DFT results

According to LAK ΔSCF on r²SCAN geometries, an O atom (neighbours Ga at 1.83 Å (which has 4 O), Zn at 1.96 Å (4 O), In at 2.13 Å (6 O); 2.18 Å from the defect) at an O vacancy holding one H (charge +1; as H on metal; the missing O was bonded to 1 In, 2 Ga and 1 Zn; nearest metals Ga at 2.0 Å, Zn at 2.1 Å, In at 2.3 Å, Ga at 2.4 Å and Ga at 3.4 Å) in amorphous In-Ga-Zn-O (In:Ga:Zn = 2:3:1) (remark: not checked against measurements; a learned potential made the glass; includes a lasting rearrangement of the glass; without the cell's charged background, about 0.2 eV higher per unit of positive charge) has an O 1s XPS binding energy shift vs. the mean over O atoms in the defect-free film of -0.28 eV.